Calculated properties

Crystal  Symmetry  Method  Hole effective mass (harmonic mean over directions) [mₑ]
NbScY2O7  #63  GGA-PBEsol  2.820